DFT results

rev-vdW-DF2 run on surface reaction of adsorbed Al(CH3)3Cl with adsorbed Cu, giving adsorbed Al(CH3)2Cl and Cu(CH3), on the mixed Al/Cu-terminated (101) face of θ-CuAl2 (remark: this method missed its lab check; the barrier may be too low, as DFT didn't follow the whole path; a lower minimum lies just before the saddle) finished: activation barrier from reactants adsorbed at infinite separation = 0.41 eV
HSE06 on r2SCAN geometries run on amorphous oxide with a metal composition of In:Ga:Zn = 2:1:1, O atom (bonded to 2 In, 1 Ga and 1 Zn; 2.38 Å from the defect) at an O vacancy holding one H (charge -1; as H on metal; the missing O was bonded to 1 In, 2 Ga and 1 Zn; nearest metals Ga at 1.6 Å, Ga at 1.6 Å, Zn at 2.1 Å, In at 2.1 Å and In at 3.7 Å) (remark: such values missed their lab check; a learned potential made the glass; it may ionize in a larger cell; metals trap two of the electrons, and in HSE06 such forms are almost never as stable as charge +1) finished: ¹⁷O quadrupolar coupling constant C_Q = -1.18 MHz
r2SCAN run on a-InGaZnO4 (cooling rate 3 K/ps), O atom (bonded to 3 In and 1 Ga; 2.95 Å from the defect) at an O vacancy holding one H (charge -1; as H on metal; the missing O was bonded to 3 Ga; nearest metals Ga at 1.7 Å, Ga at 2.0 Å, Ga at 2.2 Å, Ga at 3.0 Å and Zn at 3.3 Å) (remark: not checked against measurements; a learned potential made the glass; metals trap two of the electrons, and in HSE06 such forms are almost never as stable as charge +1; without the cell's charged background, about 0.2 eV higher per unit of positive charge; with the core hole its sign may differ) finished: initial-state contribution to the O 1s binding energy shift from the average over O atoms in the defect-free film = 0.65 eV, O 1s binding energy shift without final-state effects, relative to the same atom in the absence of the defect = -0.22 eV
HISS run on monoclinic hafnia (space group P21/c), (Li_{i}–Sn_{Hf}) defect complex, net spin 1 μB at charge 0 and 0 μB at charge -1, in a metastable form at charge 0 (remark: one charge is never the lowest (negative U); the host also self-traps holes; such values missed their lab check) finished: PL band width W(0 K) for hole capture by the -1 state = 0.60 eV
PBEsol on HSE06 geometries run on HZO (space group Pc), (Ta_{Hf}–Ga_{Hf}) defect complex, polar orthorhombic phase, Hf and Zr in alternate (001) planes, charge -1, spin 1/2, about C1 symmetry, nucleus: Hf with 7 O at 2.04 to 2.26 Å, 3.77 Å from the atom with the most spin finished: ∫(ρ↑ − ρ↓) dV over the atom's Voronoi cell = 0.007 electrons
r2SCAN+rVV10 run on O-adsorbed Ir(100) (θ = 0.9 O/nm², initially adsorbate-free surface), 1.18 nm² cell finished: mean Bader charge before modification of surface Ir bonded to 1 O of the added atoms = -0.06 e, average Bader charge on surface Ir atoms with 1 added O, after surface modification = 0.32 e, average backbond length to Ir before the modification for surface Ir bound to 1 of the added O (intact backbonds only) = 2.673 Å, mean bond distance from surface Ir carrying 1 added O to its back-bonded Ir neighbors, intact bonds, after modification = 2.730 Å
r2SCAN run on niobium mononitride (space group P-6m2), scandium diffusing by the vacancy mechanism, on Nb's site, paired with a vacancy of Nb (remark: not checked against measurements; activation energies built on it missed their lab check) finished: activation energy for migration within the (001) plane = 3.11 eV, upper bound on the barrier to 3D long-range migration, Em = 3.54 eV, E_saddle,max (solute hops) − E_min (solute–vacancy pair) = 1.78 eV
r2SCAN run on cubic cadmium telluride, Ta_{Cd}, net spin 0 μB at charge +3 and 1 μB at charge +2 (remark: from an extrapolated curve; such barriers missed their lab check, and real ones can be far lower) finished: classical e⁻ capture barrier (CCD curve crossing, q_initial = +3) = 0.66 eV